Computed values

Task: estimate the r²SCAN+rVV10 result for CaB<sub>4</sub>O<sub>7</sub> [R-3, no. 148].
Answer: magnetic moment 0.00 μB per atom